When the reaction H2O2 + Si(OH)3(OGeF3) → GeF3(OOH) + Si(OH)4 in aqueous solution (undissociated solutes at 1 mol L⁻¹ in pure water, no explicit solvent molecules) is calculated with LC-ωPBE-D3(BJ)/SMD//B3LYP-D4 (remark: checked against only a few measurements), the Gibbs energy of reaction at 25 °C is 30.2 kJ/mol. We ran LAK on r2SCAN geometries on a Ga atom (bonded to 5 O; 3.72 Å from the defect) at an O vacancy holding two H (charge +2; as one H on metal and a hydroxyl; the missing O was bonded to 2 In and 2 Ga; nearest metals Ga at 2.0 Å, In at 2.3 Å, Ga at 2.3 Å, In at 3.0 Å and In at 3.3 Å) in amorphous In-Ga mixed oxide with a molar In-to-Ga ratio of 1:1 (remark: such values missed their lab check; a learned potential made the glass; the sign means little, as η is near 1) and found that its quadrupole coupling C_Q of ⁷¹Ga is -6.7 MHz. When the reaction O-VOCl2* + H2O + H2O → O-VOCl(OH)* + HCl + H2O (co-reactant's ligand exchange; following O-H* + VOCl3 → O-VOCl2* + HCl; the grafted V is bonded to one O of the surface) on OH-terminated α-cristobalite SiO2(101), 4.9 single SiOH/nm² (periodic surface cell, 1.63 nm²) is calculated with ωB97M-V//r2SCAN+rVV10 (remark: not checked against measurements), the co-adsorption energy of both molecules before reaction (negative if bound) is -1.15 eV, the reaction energy (from the separated reactants to the separated products) is 0.09 eV, the reaction energy (from the separated reactants to the adsorbed products, before desorption) is -0.55 eV and the desorption energy of both gaseous products is 0.65 eV. We ran PBEsol at r2SCAN's lattice on a Be-on-Si substitution next to an interstitial O atom in 4H-carborundum (4H host, defect with charge -1 and Cs point-group symmetry) and found that its bond length O-C (at the defect) is 1.360 Å and its bond length Be-O (at the defect) is 1.758 Å. We ran LAK on r2SCAN geometries on an H atom (neighbours Ga at 1.59 Å (which has 4 O); nearest O at 2.53 and 2.57 Å) at an O vacancy with one H 2.3 Å away (charge 0; as H on metal; the missing O was bonded to 3 Ga; the metals nearest to the vacant site are Ga at 1.6 Å, Ga at 1.7 Å, Ga at 1.9 Å, Zn at 3.2 Å and Ga at 3.3 Å) in amorphous Ga-Zn mixed oxide with a molar Ga-to-Zn ratio of 5:1 (remark: not checked against measurements; a learned potential made the glass; this form is never the stable one in HSE06) and found that its isotropic ¹H hyperfine coupling is 14.8 MHz, its principal ¹H hyperfine value (smallest in size) is 12.7 MHz, its principal ¹H hyperfine value (middle in size) is 12.7 MHz and its principal ¹H hyperfine value (largest in size) is 19.1 MHz. We ran r2SCAN+rVV10//rev-vdW-DF2 on *NH3 → *NH2 + *H on CO*-precovered Ir(111), 7.8 CO* nm⁻² (cell cross-section 1.03 nm^2) (remark: the same calculation in rev-vdW-DF2 missed its lab check on clean surfaces' barriers; the layer rearranges into a higher form than its reference, and a lower one may exist) and found that its activation barrier from the adsorbed reactant is 1.50 eV, its reverse activation barrier from the separately adsorbed products is 1.14 eV, its energy of the transition state relative to the gas-phase reactant is 0.37 eV and its energy of the transition state less that on the clean surface, both relative to the gas is 0.44 eV. When MoO2I2* → MoOI2* + O* on Mo(110) with 10.7 × 10¹⁴ O atoms/cm² present beforehand (cell cross-section 1.12 nm^2) is calculated with r2SCAN+rVV10//rev-vdW-DF2 (remark: the same calculation in rev-vdW-DF2 missed its lab check on clean surfaces' barriers; the layer rearranges into a higher form than its reference, and a lower one may exist; it may split as it lands; the layer has a lower arrangement that the search missed; the barrier may be far too high, as the path may not begin at the reactant's lowest pose), the activation barrier from the adsorbed reactant is 0.69 eV. When the etch step (*Ge)SiH2Cl + HF(g) → *GeH + SiH2ClF(g) (HF breaking the last Si-Ge back bond) on hydrogen-terminated germanium (111) with one Ge-H bond per top-layer atom (supercell cross-section 1.25 nm²) is calculated with r2SCAN+rVV10, the Si-F distance at the transition state (a bond that the reaction forms) is 1.92 Å, the Ge-H distance at the transition state (a bond that the reaction forms) is 1.84 Å, the F-H distance at the transition state (a bond that the reaction breaks) is 1.19 Å, the Si-Ge distance at the transition state (a bond that the reaction breaks) is 2.66 Å and the lower bound on the transition state's imaginary frequency is 953 cm-1. When a freestanding [0001]-oriented nanowire, 0.44 nm in diameter, of trigonal Pt2Al3 (space group P-3m1, No. 164) (5-atom Al3Pt2 repeat unit) is calculated with DFT-r2SCAN, the share of the bulk's bonds lost in the ideal cut (bonds of up to 3.09 Å) is 57 % and the share of undercoordinated atoms in the ideal cut is 100 %. We ran harmonic transition-state theory on rev-vdW-DF2 on the reaction HCHO* → HCO* + H* on Ru(0001) precovered with 2.9 CH2CHCH2 per nm² (1.02 nm² cell) (remark: this method missed its lab check on clean surfaces' barriers; any barrier to entering the layer is left out) and found that its log10 of the reaction probability per collision from the gas (300 °C, if the layer doesn't block it) is 0.0. We ran DFT-HSE06 on a Ni-on-Al substitution in rhombohedral perovskite lanthanum aluminium oxide (total spin moment of 0 μB in the +1 charge state and 1 μB in the 0 charge state) and found that its mass-weighted displacement ΔQ between the charge states (+1/0) is 2.29 amu^½ Å and its largest displacement of an atom between the charge states (+1/0) is 0.16 Å. When a Zn atom (bonded to 4 O at 1.92 to 2.04 Å) in amorphous In-Zn mixed oxide with a molar In-to-Zn ratio of 1:2 (quenched, defect-free, sample ID 5) is calculated with r2SCAN with semicore states (remark: such values missed their lab check; a learned potential made the glass), the quadrupole coupling C_Q of ⁶⁷Zn is 19.7 MHz. We ran DFT-r2SCAN on B on Ga's site next to Li on Ga's site in wurtzite GaN (space group P63mc) (charge -1, C1 symmetry, atom: the defect's B, with 4 N as neighbours) and found that its single-atom (Einstein) wavenumber (stiffest axis, with all other atoms held) is 664 cm-1, its single-atom (Einstein) wavenumber (middle axis, with all other atoms held) is 627 cm-1 and its single-atom (Einstein) wavenumber (softest axis, with all other atoms held) is 579 cm-1. When an interstitial S atom in bixbyite yttrium sesquioxide (in the most stable geometry along its diffusion pathway) is calculated with DFT-r2SCAN (remark: not checked against measurements), the relaxation volume (charge +2, Fermi level at the valence band top) is 15.6 Å³ and the relaxation volume (charge +2, Fermi level at the conduction band bottom) is 24.3 Å³. When the reaction O-H* + Fe(iPr-amd)2 → O-Fe(iPr-amd)* + HiPr-amd (first ligand exchange; iPr-amd = N,N'-diisopropylacetamidinato) on hydroxylated HfO2 (monoclinic) (-111), 2.3 terminal + 2.3 bridging OH/nm^2 (periodic surface cell, 1.31 nm²) is calculated with transition-state theory on r2SCAN+rVV10 (remark: this method missed its lab check on barriers; crowded by its periodic images; the products lie above the transition state), the log10 of the rate constant of crossing the barrier in s⁻¹ (from the adsorbed state, 100 °C) is 7.3, the log10 of the rate constant of crossing the barrier in s⁻¹ (from the adsorbed state, 200 °C) is 8.5, the log10 of the rate constant of crossing the barrier in s⁻¹ (from the adsorbed state, 300 °C) is 9.3 and the log10 of the rate constant of crossing the barrier in s⁻¹ (from the adsorbed state, 400 °C) is 9.9. When the reaction Ge-Ge + HCl → Ge-Cl + H-Ge of one molecule with one Ge-Ge bond in a-GeSe (one 2.6 Å Ge–Ge bond picked for a low transition state, attacked Ge bonded to 3 Se and 1 Ge, leaving Ge bonded to 2 Se and 1 Ge at 92° and 93° to the bond) is calculated with r2SCAN+rVV10 (remark: barely checked against measurements; a learned potential made the glass; probably about 0.2 eV too low, to judge by coupled cluster on molecules; the highest of 2 saddles; the attacked bond doesn't fully break), the transition-state energy (relative to the free gas and the empty glass) is 0.70 eV and the activation barrier (from the molecule's lowest state beside the bond) is 0.67 eV.